First-principles data

r2SCAN + one-dimensional multiphonon theory with HSE06 coupling predicts that Si-site Cr in sinoite (Si2N2O) (N↑ − N↓ equivalent to 2 μB at q = 0 and 3 μB at q = -1) (remark: from an extrapolated curve; other routes probably dominate; such values missed their lab check badly, and real capture can be far faster) has a hole capture cross-section σ_p at 300 K via direct multiphonon emission, defect charge q = -1 before capture of 2.6e-21 cm². DD-r2SCAN gives a pair made of H in an interstitial position and Zr-site Y in ordered Hf0.5Zr0.5O2 (space group Pc, #7) (N↑ − N↓ equivalent to 0 μB at q = 0 and 1 μB at q = -1) (remark: one charge is never the lowest (negative U); from an extrapolated curve; such values missed their lab check) a reorganization energy in charge state -1, from the optimized geometry of charge state 0 of 1.00 eV and a Huang–Rhys factor S for relaxation in charge state -1 from the geometry of charge state 0 of 19. r2SCAN gives fcc Cu Σ27 (115)[1-10] STGB with B (boundary loaded with 1.0 solute atoms per nm²) (remark: this method missed its lab check; may depend on the cell's size) a segregation energy at the most stable site, relative to the most stable site in bulk Cu (negative = bound) of -1.01 eV. r2SCAN on HSE06 geometries gives a pair made of O-site F and Si-site Al in zircon-type HfSiO4 (charge -1, spin 1/2, about Cs symmetry, nucleus: O with 1 Si at 1.60 Å and 2 Hf at 2.14 to 2.18 Å, 2.14 Å from the atom with the most spin) (remark: this charge is never the stable one) a spin-up minus spin-down electron count in the atom's Voronoi cell of 0.043 electrons. RPBE//rev-vdW-DF2 predicts that the reaction Al(N(CH3)2)(Me-amd)* → Al(Me-amd)* + N(CH3)2* on Al-terminated Ni2Al3(10-11) (Me-amd: N,N'-dimethylacetamidinate) has a transition-state energy relative to the adsorbed reactant of 0.88 eV. r2SCAN+rVV10 on rescaled rev-vdW-DF2 geometries gives atomic O on the N-terminated ε-TaN(10-11) surface (1.2 O atoms/nm², most stable site) (remark: the same calculation in rev-vdW-DF2 missed its lab check on pure metals) a ΔE_ads for H2O(g) + * → O* + H2(g) (negative if exothermic) of -2.43 eV. PBEsol gives an ordered alloy with Bi on 1 of 8 As sites in GaAs (space group F-43m, #216) (charge-neutral Ga8As7Bi cell with F-43m symmetry, sheared on the (111) plane in the [11-2] direction, remaining stresses relaxed to zero) a true shear stress at a shear strain of 21% of 3.97 GPa, a true shear stress at a shear strain of 24.5% of 3.99 GPa and a true shear stress at a shear strain of 28% of 3.84 GPa. rev-vdW-DF2 predicts that CH3C(O)2CHC(C)O on the (100) surface of rhodium has a d(C_ads–Rh_surf), shortest of 2.07 angstrom, a d(O_ads–Rh_surf), shortest of 2.04 angstrom, a maximum C–C bond distance in the adsorbate of 1.53 angstrom and a longest C–O bond in the adsorbed species of 1.44 angstrom. PBEsol on r2SCAN+rVV10 geometries gives the short-circuited Pt/PbZr0.5Ti0.5O3/Pt heterostructure (tetragonal P4mm film, all layers (001)-oriented) (16 cation planes thick, ending in (Zr,Ti)O2 below and PbO above, ordered alloy, fcc Pt strained to fit the film, abrupt single-domain model, at the top electrode) (remark: the same calculation in r2SCAN+rVV10 missed its lab check; includes any change in the interface's bonding) an n-type Schottky barrier for P away from the electrode relative to P toward it of 0.72 eV. r2SCAN+rVV10 gives a loss peak (mostly the O-H stretch of OH bonded to Hf; the higher in wavenumber of 2 such) in the infrared difference spectrum (after less before, reacting groups only, field normal to the surface, 20 cm-1 line width) of the step Hf-O-H* + InMe3 → Hf-O-InMe2* + CH4 (earlier: HfCl4 binds at O-H and loses Cl as HCl, then H2O replaces the grafted group's Cl with OH, releasing HCl (three times)) on hydroxylated α-cristobalite SiO2(101) (single silanols, 4.9 OH/nm²) (1.6 nm² supercell) (remark: not checked against measurements; the product may have lower forms) an integrated IR intensity of a single line as high as the loss peak, per cell of 100 km/mol. r2SCAN+rVV10 predicts that wurtzite-type Zn0.67Mg0.33O containing In at 4.17% of cation sites and charge-balancing cation vacancies at 2.08% of cation sites (fully relaxed Zn29Mg16In2O48 supercell, one special quasi-random structure) has an average Born dynamical charge of O transverse to the c axis of -1.97 e and a Z*_33(O), mean, with axis 3 along c of -2.03 e. r2SCAN+rVV10 predicts that the reaction Si2Cl6 → SiCl3* + SiCl3* (dissociative adsorption; SiCl3 = trichlorosilyl) on bare a-InGaZnO4 (1.16 nm² surface cell) (remark: this method missed its lab check on barriers; a barrierless path may exist; one patch of a glass that a learned potential made) has a reaction barrier with respect to the adsorbed initial state of 0.12 eV, a transition-state energy relative to the separated reactants of -1.03 eV, a reverse activation barrier E_a,r of 1.83 eV and an overall activation energy (maximum energy increase from any state to any later state) of 0.12 eV. ωB97M-V//ωB97X-D3(BJ) predicts that the gas-phase dissociation As(iPr)3⁺ → As(iPr)2⁺ + iPr (remark: not checked against measurements) has a D(0 K) of 2.20 eV. r2SCAN+rVV10 on rescaled r2SCAN geometries gives interstitial I in NiAl (space group Pm-3m) (most stable site, I taken from I2 gas) (remark: not checked against measurements; the lowest interstitial has a host atom off its site, which may take a high barrier to reach; the small cell strains the interstitial, raising its energy) a solution energy without ZPE correction of 9.82 eV and a zero-point-corrected dissolution energy (zero-point term from r²SCAN) of 9.84 eV. PBEsol gives Os on Ru's site at the basal ⟨a⟩ edge dislocation in Ru (space group P63/mmc, #194) (b = 1/3⟨11-20⟩, ξ ∥ ⟨1-100⟩, gliding on (0001), periodic images of the defect 9.3 Å apart along the line) (remark: the same calculation in r2SCAN missed its lab check in other metals) an E_b to the dislocation, positive if attractive of 0.04 eV. PBEsol gives single-layer SnS-type Sn2SeTe with upper Sn/Se and lower Sn/Te atoms (polar distortion turned 90° onto the zigzag axis, polar-phase cell) (remark: not checked against measurements) a total energy with respect to the polar structure of 7.01 meV per 4-atom cell. PBEsol ΔSCF on r2SCAN+rVV10 geometries predicts that an F atom (bonded to W, and to Al of the surface; one of 2 alike) of intact adsorbed WF6 on AlN(0001) with 0.75 F per top-layer Al atom (θ = 1.00 nm⁻²) (remark: not checked against measurements; the slab has an unscreened polarization field; a bond of the surface opens) has a F 1s XPS chemical shift referenced to the F atom bonded to W in the free WF6 molecule of -0.13 eV. HSE06 predicts that Al on La's site next to Sr on La's site in hexagonal La2O3 (space group P-3m1) (charge 0, spin 1/2, about C1 symmetry, nucleus: O with 4 La at 2.38 to 2.47 Å, 2.91 Å from the atom with the most spin) (remark: a lower, rearranged state exists) has a smallest-magnitude principal value of the ¹⁷O hyperfine tensor of 1.34 MHz, an intermediate-magnitude principal value of the ¹⁷O hyperfine tensor of 1.40 MHz, a principal component of A(¹⁷O) with the largest absolute value of -15.1 MHz and a core correction A_1c to the ¹⁷O Fermi-contact hyperfine coupling of 4.56 MHz. r2SCAN gives Rh on Si's site in WSi2 (space group I4/mmm) (remark: not checked against measurements; may not be converged with the cell's size) a solution energy of Rh relative to bulk Rh and bulk Si of 2.25 eV. rev-vdW-DF2 predicts that the sublimation Fe2(hmds)2(NHtBu)2(s) → Fe2(hmds)2(NHtBu)2(g) (molecular crystal, space group P21/c, 2 formula units per primitive cell, an ordered model of a disordered crystal) (remark: this method missed its lab check on differences between like compounds; the crystal's bond lengths may be wrong, to judge by measurements; this functional's sublimation energies depend on the pseudopotentials) has a ΔE_sub (static, no vibrations) of 144.4 kJ mol⁻¹, a molar enthalpy of sublimation at T = 298 K, taken as the electronic sublimation energy minus 2RT of 139.5 kJ mol⁻¹, an intermolecular cohesive energy (molecules fixed in their crystal conformation) of 149.3 kJ mol⁻¹ and a molecular relaxation energy (gas-phase minimum minus isolated molecule at its crystal geometry) of -4.9 kJ mol⁻¹. ωB97M-V//ωB97X-D3(BJ) gives the gas-phase oxidative addition Rh(hfac)(CO)2 + NH3 → RhH(hfac)(NH2)(CO)2 (hfac: hexafluoroacetylacetonate) (remark: this method missed its lab check on activation energies) a singlet TS enthalpy relative to isolated reactants (T = 298 K) of 164.6 kJ mol⁻¹. r2SCAN predicts that an O atom (bonded to 2 Ga and 2 Zn; 2.62 Å from the defect) at interstitial H (charge -1; as a hydroxyl; nearest metals Zn at 2.4 Å, Ga at 2.4 Å, Zn at 2.4 Å, Zn at 2.6 Å and Ga at 3.2 Å) in amorphous Ga-Zn oxide (Ga:Zn = 1:1) (remark: such values missed their lab check; a learned potential made the glass; metals trap two of the electrons; includes a lasting rearrangement of the glass) has a C_Q(¹⁷O) of -3.27 MHz and an EFG asymmetry parameter η of 0.66. PBEsol gives the band of the C-O stretch of CO bonded to Ru (the lower in wavenumber of 2 such; one mode per cell) at the reacting site after the step Ru(dmbd)(CO)3 → Ru(dmbd)(CO)2* + CO (dmbd = 2,3-dimethylbutadiene) on β-Si3N4(0001) with 6.0 NH2 and 6.0 NH per nm² (1.5 nm² cell) (remark: the product may have lower forms) an average length of the bonds undergoing the stretching vibration of 1.171 angstrom. transition-state theory on PBEsol with r2SCAN+rVV10's prefactor predicts that a single In adatom on Al(100) (remark: the same calculation in r2SCAN+rVV10 missed its lab check on barriers; the prefactor is assumed, and may be tenfold off) has a surface exchange rate per path for the adatom at 25 °C of 45000 s⁻¹, a surface exchange rate per path for the adatom at 100 °C of 1.5e+06 s⁻¹, a surface exchange rate per path for the adatom at 250 °C of 8.4e+07 s⁻¹ and a surface exchange rate per path for the adatom at 400 °C of 7.8e+08 s⁻¹. ωB97M-V//r2SCAN+rVV10 gives the reaction OH* + EtOH → OEt* + H2O (surface group's replacement) on hydroxylated rutile SnO2(110), with 4.7 terminal OH and 4.7 bridging OH per nm² (1.29 nm² cell) (remark: not checked against measurements; a lower path may exist; sensitive to the slab's thickness) an energy barrier measured from the adsorbed state of 0.98 eV, a transition-state energy relative to the separated reactants of 0.30 eV and an activation energy of the reverse reaction starting from the adsorbed products of 0.82 eV. HSE06-D3(BJ)//r2SCAN+rVV10 predicts that the etch step I2(g) → I (on the site's neighbour I) + I (on the site's neighbour Si), with the surface's Si-Si (the named bond) parted (the first reaction of I2 near the Si-Si chain bond of (*Si)(*SiH)SiI2; once the site has reacted with 1 HI) on Si(110):H (1 H per top Si) (1.25 nm² supercell) (remark: r2SCAN+rVV10 missed its lab check on barriers; a barrierless path may exist; a lower path may exist; another bond may react more easily) has an activation energy E_a with respect to the adsorbed reactant state of 1.23 eV, a transition-state energy relative to the separated reactants of 0.51 eV and a backward barrier of 0.65 eV. LC-ωPBE-D3(BJ)/SMD//B3LYP-D4 gives the cleavage of the Si–H bond in the SiH(GeH3)(OH)–H cluster model of SiGe by OH⁻ in aqueous solution (with 3 extra explicit water molecules and 1 M etchant, via an associative route other than the lowest route identified) (remark: this method missed its lab check) a ΔG‡(25 °C, largest rise from reactants or any earlier minimum) of 61.8 kJ mol⁻¹. HSE06 predicts that a pair made of Al-site Zr and Al-site Ca in sapphire (Al2O3) (charge +2, spin 1, about C1 symmetry, nucleus: Al with 6 O at 1.80 to 2.03 Å, 1.97 Å from the atom with the most spin, mean of 2 alike) (remark: the isotropic part lacks core polarization) has a smallest-magnitude principal value of the ²⁷Al hyperfine tensor of -7.54 MHz, a principal ²⁷Al hyperfine coupling of second-largest magnitude of -7.89 MHz and a principal ²⁷Al hyperfine coupling of largest magnitude of -8.64 MHz. binary-encounter-Bethe (BEB) theory on G0W0 levels//ωB97X-D3(BJ) gives gaseous ZnMeBr (name: bromo(methyl)zinc) (remark: not checked against measurements) a total electron-impact ionization cross section Q_ion(100 eV) of 10.1 Å², a total electron-impact ionization cross section Q_ion(200 eV) of 8.20 Å², a total electron-impact ionization cross section Q_ion(500 eV) of 5.07 Å² and a total electron-impact ionization cross section Q_ion(1000 eV) of 3.19 Å². LAK on r2SCAN geometries predicts that an In atom (bonded to 4 O; to 5 O without the defect; 2.39 Å from the defect) at an O vacancy with one H 2.9 Å away (charge -1; as H on metal; the missing O was bonded to 2 In and 2 Ga; the metals nearest to the vacant site are Zn at 0.9 Å, In at 2.2 Å, In at 2.4 Å, Ga at 2.6 Å and Zn at 3.4 Å) in amorphous mixed oxide of indium, gallium and zinc in the atomic proportions 2:3:1 (remark: such values missed their lab check, which had only other elements; a learned potential made the glass; metals trap two of the electrons, and in HSE06 such forms are almost never as stable as charge +1) has a QCC C_Q for In-115 of -124 MHz. PBE0-D3(BJ)/SMD//B3LYP-D4 gives the reaction of the OH⁻ anion with SiF3–OSi(OH)3 (model compound for SiO2) that cleaves the Si–O linkage in water (with 6 extra explicit water molecules and 1 M etchant, via an associative route) (remark: this method missed its lab check; the change with temperature is unreliable) a base-10 logarithm of the per-bond Eyring rate in s⁻¹ at 80 °C and an etchant concentration of 1 mol L⁻¹ of 4.0. optB88-vdW//rev-vdW-DF2 predicts that the reaction chd* → cyclo[CH2CHCHCHCHCH]* + H* on Mo(110) precovered with 2.3 acac per nm² (1.75 nm² cell, acac: acetylacetonate, chd: 1,3-cyclohexadiene) (remark: the same calculation in rev-vdW-DF2 missed its lab check on clean surfaces' barriers; the layer has a lower arrangement that the search missed; the clean surface's cell may differ in width) has a ΔE_TS relative to the clean surface (gas-phase reference for both) of 1.15 eV.